At the TM level, Ta2Co3Ni3Al4 (I4/mmm) (remark: doubtful: it includes the strain energy of another functional's geometry) shows an alloy formation enthalpy from the P4/mmm parent compounds TaCo3Al2 and TaNi3Al2 of 12.65 meV atom⁻¹.